Calculated properties

Q: What does r2SCAN+rVV10 with HSE06 band edges give for Immm Rb2PtS2(011) on I-42m Cu2CdSiTe4(103)?
A: The valence offset (film less substrate) is 0.133 eV and the conduction offset (film less substrate) is 1.40 eV.

Task: estimate the r2SCAN+rVV10 with HSE06 band edges result for Si2N2O (110) with a tetragonal HfO2 (100) overlayer, coincidence cell 2.
Answer: valence offset (film less substrate) -0.820 eV and conduction offset (film less substrate) -1.17 eV